underdense amorphous InGaZnO4 of density 4.75 g/cm³, Ga atom (neighbours O at 1.84, 1.86 and 1.87 Å; H at 1.57 Å; nearest metal Zn at 3.14 Å; 1.57 Å from the defect) at an O vacancy holding one H (charge -1; as H on metal; the missing O was bonded to 2 In, 1 Ga and 1 Zn; nearest metals Zn at 2.1 Å, Ga at 2.2 Å, In at 2.6 Å, Ga at 3.2 Å and In at 3.2 Å) / r²SCAN (remark: such values missed their lab check; a learned potential made the glass; it may ionize in a larger cell; metals trap two of the electrons, and in HSE06 such forms are almost never as stable as charge +1; includes a lasting rearrangement of the glass) / nuclear quadrupole coupling constant C_Q of ⁷¹Ga -15.6 MHz / electric field gradient asymmetry parameter 0.62
the reaction BH* → B* + H* on W(110) / rev-vdW-DF2 / length of the breaking B-H bond in the transition state 1.79 Å / magnitude of the imaginary frequency at the transition state in the rigid-slab approximation 797 cm⁻¹ / net QTAIM charge on the adsorbate in the transition state -0.94 e / zero-point vibrational energy correction to the forward reaction barrier -0.06 eV
amorphous HfO2 with 6.7 OH per nm², methoxo(methyl)bis(methylcyclopentadienyl)hafnium adsorbed on a full inhibitor layer of trimethoxy(propyl)silane (bound by Si(nPr)(OMe)3 + H* → SiC5H13O2* + CH4O; 2.5 per nm²), 1.19 nm² cell / r2SCAN+rVV10 (remark: one patch of a glass that a learned potential made) / shortest intermolecular H···H contact (molecule to inhibitor) 2.08 Å / z-position of the precursor Hf relative to the top heavy atom of the undisturbed layer 1.8 Å / total Bader charge of the adsorbed molecule 0.01 e
polar Pca2₁ phase of HfO2 with 9.38 cat.% Ni and compensating vacancies on 4.69% of O sites, σ = 0, single SQS configuration, Hf29Ni3O61 / r²SCAN / orientationally averaged static dielectric constant, clamped cell 21.0 / ε_11^S (static, a = long axis) 18.5 / constant-strain static dielectric constant, b-axis component 22.1 / ε_33^S (static, polar axis c) 22.5
amorphous SiO2 with 1.4 free OH per nm², ligand transfer O* + Hhfac → O-H* + hfac*, which hands hfac to a top Si atom (originally bonded to 4 O), 1.45 nm² cell / r2SCAN+rVV10 (remark: not checked against measurements; a higher saddle may lie on the way; one patch of a glass that a learned potential made; other bonds change too; the barrier may be largely the molecule's release from another site; the site is in a strained three-membered ring; the surface is metastable, as it has a lower form) / reverse activation energy 1.41 eV
molybdenum carbide Mo2C (Pbcn), migration of the Al interstitial, cell edges ordered a < c < b / HSE06 on r2SCAN geometries (remark: not checked against measurements; a hybrid on so coarse a k-mesh is unreliable in a metal) / migration energy along [001] 1.02 eV
MoCl5 adsorbed on amorphous Si3N4 with 4.3 NH2 and 4.3 NH per nm², coverage 0.86 per nm², intact / r2SCAN+rVV10 (remark: not checked against measurements; one small patch, and a learned potential made the glass; the surface is metastable, as it has a lower form) / E_ads (negative for stable adsorption) -1.61 eV
Al-Ti compound Al3Ti (I4/mmm), freestanding (112) thin film (t = 1.14 nm), D022 structure, 5 atomic layers, 300 K, current along [11-1] / PBEsol on rescaled r2SCAN geometries (remark: not checked against measurements; functionals differ widely on its moments) / ballistic conductance per unit width G/W 6.88 G₀/nm / ballistic conductance per unit cross-sectional area 0.467 ×10¹⁵ S/m² / specific ballistic conductance (G/A) divided by its bulk value 0.909 / σ/σ_bulk (same constant τ) 0.591
4H-SiC, C-on-Si antisite adjacent to a C-on-Si antisite (C_Si–C_Si), 4H polytype, charge +2, C1 symmetry, local vibrational mode: the 3rd highest of 4 found about its light atoms / r²SCAN (remark: the structure may be metastable in r2SCAN; the structure changed as it relaxed; further local modes may be missing; may lie within the host's longitudinal optical band) / harm. freq. 997 cm⁻¹ / harmonic LVM frequency ω of the doubly ¹³C-labeled defect (both ¹²C replaced) 977 cm⁻¹
carbon–nickel neutral-atom pair in isolation, lowest-lying state found, measured from the free-atom dissociation limit / scalar-relativistic Hartree-Fock (remark: not checked against measurements) / interaction energy ΔE_int at 0.35 Å 946.1 eV / interaction energy ΔE_int at 0.4 Å 678.1 eV / interaction energy ΔE_int at 0.45 Å 491.6 eV / interaction energy ΔE_int at 0.5 Å 355.2 eV / interaction energy ΔE_int at 0.6 Å 182.7 eV / interaction energy ΔE_int at 0.7 Å 97.07 eV
gas-phase reaction AlFCl2 → AlCl2 + F / PBE0-D3(BJ) / reactant Al-F distance to the leaving group 1.633 Å / total bond order to the leaving ligand (Wiberg-Mayer analysis) 0.65 / k_rel (relaxed force constant) of the bond undergoing dissociation 493 N/m / Σq_Bader over the atoms of the leaving ligand, reactant state -0.86 e / bond snapping energy (electronic, unrelaxed fragments) 621 kJ/mol
Co (P63/mmc), free-standing [10-10] nanowire (d = 0.86 nm), 24 atoms per unit cell / r2SCAN on rescaled PBEsol geometries (remark: not checked against measurements) / energy per atom relative to the bulk crystal at 0 K 0.828 eV/atom / surface excess energy based on nominal area at 0 K 2.72 J m-2
sapphire (Al2O3), Si atom occupying an Al lattice site adjacent to a C atom occupying an O lattice site (Si_Al–C_O), charge state -3, C1 symmetry / PBEsol at r2SCAN's lattice / carbon–silicon bond distance in the defect center 1.710 Å
amorphous ternary oxide containing indium and gallium in a mole ratio of 3 to 1, O atom (bonded to 3 In and 1 Ga at 1.87 to 2.26 Å), quenched structure 4, no defects / LAK on r2SCAN geometries (remark: such values missed their lab check; a learned potential made the glass) / C_Q (e²qQ/h) of ¹⁷O -1.91 MHz
amorphous ternary oxide containing indium and gallium in a mole ratio of 1 to 2, O atom (bonded to 2 In and 2 Ga; 3.79 Å from the defect) at interstitial H (charge -1; as a hydroxyl; nearest metals In at 2.6 Å, In at 2.7 Å, Ga at 2.9 Å, Ga at 3.0 Å and Ga at 3.2 Å) / r²SCAN (remark: such values missed their lab check; a learned potential made the glass; metals trap two of the electrons, and in HSE06 such forms are almost never as stable as charge +1; includes a lasting rearrangement of the glass) / C_Q (e²qQ/h) of ¹⁷O 1.98 MHz / electric field gradient asymmetry parameter 0.10
CH3C(CH)C(CH2)CH3 adsorbed on Ru(10-15) / r2SCAN+rVV10//rev-vdW-DF2 (remark: the same calculation in rev-vdW-DF2 missed its lab check) / energy of formation from CH4(g) and H2(g) 3.78 eV
amorphous indium gallium zinc oxide with an atomic ratio of In:Ga:Zn = 10:1:1, O atom (bonded to 3 In; 3.42 Å from the defect) at interstitial H (charge +1; as a hydroxyl; nearest metals Ga at 2.4 Å, In at 2.6 Å, In at 2.9 Å, In at 3.1 Å and In at 3.3 Å) / HSE06 on r2SCAN geometries (remark: such values missed their lab check; a learned potential made the glass; includes a lasting rearrangement of the glass) / C_Q (e²qQ/h) of ¹⁷O 2.59 MHz
otherwise hydrogen-saturated 2×1 silicon (001) surface, band of the antisymmetric Si-H stretch of SiH3 bonded to Si (2 modes per cell) at the reacting site after the step Si2H6(g) → SiH3* + SiH3* (at the two atoms of one dimer (bare Si and bare Ge)), 2.4 nm² surface cell / r2SCAN+rVV10 (remark: the product may have lower forms) / average length of the stretching bonds 1.486 Å / axial component of the bond's Cartesian interatomic force constant 16.5 eV/Å²
clean In2O3(111) slab with the bixbyite structure, reaction In* + SnCl4(g) → [1 Sn in In's place, with 1 Cl adsorbed]* + InCl3(g) at a top In atom (originally bonded to 5 O), 1.78 nm² supercell / ωB97M-V//r2SCAN+rVV10 (remark: not checked against measurements) / ΔE_rxn of the conversion -1.13 eV
the gas-phase reaction ZnEt2 + NH3 → ZnEt(NH2) + C2H6 / transition-state theory on ωB97M(2)//PBE0-D3(BJ) (remark: not checked against measurements; the barrier from the reactants' complex may be much higher) / log10 of the pseudo-first-order rate constant in s⁻¹ at 100 Pa of co-reactant and 200 °C -9.7 / log10 of the pseudo-first-order rate constant in s⁻¹ at 100 Pa of co-reactant and 300 °C -7.5 / log10 of the pseudo-first-order rate constant in s⁻¹ at 100 Pa of co-reactant and 400 °C -6.0
the gas-phase dissociative ionization e⁻ + AlMe(OH) → Al(OH) + CH3⁺ + 2 e⁻ / PBE0-D3(BJ)//ωB97X-D3(BJ) (remark: not checked against measurements) / thermodynamic energy threshold E_thr at 0 K 11.50 eV
amorphous ternary oxide containing gallium and zinc in a mole ratio of 1 to 5, random atom, defect-free / LAK ΔSCF on r2SCAN geometries (remark: not checked against measurements; a learned potential made the glass) / O 1s binding energy minus its mean over O atoms in the defect-free film, highest of 16 sites 0.68 eV / 1-standard-deviation spread of the O 1s XPS chemical shift over 16 sites 0.31 eV / site-averaged oxygen 1s core-electron binding energy shift (ΔCEBE) for the 8 sites bonded to 1 gallium and 3 zinc atoms, relative to the oxygen mean in the defect-free film 0.13 eV / ΔE_B(O 1s) relative to the O average in the defect-free film (mean of the 4 sites coordinated to 4 Zn) 0.07 eV / average Zn 2p binding energy shift of 4 sites with respect to the Zn average in the defect-free film 0.29 eV / Zn 2p core-level binding energy shift relative to the Zn average in the defect-free film (minimum over 4 sites) -0.13 eV
gallium–cesium neutral-atom pair in isolation, lowest-energy state found, zero impact parameter, as a function of c.m. collision energy / scalar-relativistic MP2 (remark: not checked against measurements) / classical turning point at 1 eV 2.405 Å / classical turning point at 3 eV 2.152 Å / classical turning point at 10 eV 1.808 Å / classical turning point at 30 eV 1.490 Å / classical turning point at 100 eV 1.160 Å / classical turning point at 300 eV 0.903 Å
chlorine–hafnium neutral-atom pair in isolation, lowest-lying state found, classical elastic scattering, repulsive part of the interaction, Hf initially at rest, vs. Cl lab kinetic energy / scalar-relativistic r2SCAN (remark: not checked against measurements) / nuclear stopping cross-section S_n(E) at E = 120 eV 137 eV Å² / nuclear stopping cross-section S_n(E) at E = 360 eV 252 eV Å² / nuclear stopping cross-section S_n(E) at E = 1199 eV 444 eV Å² / nuclear stopping cross-section S_n(E) at E = 3596 eV 688 eV Å²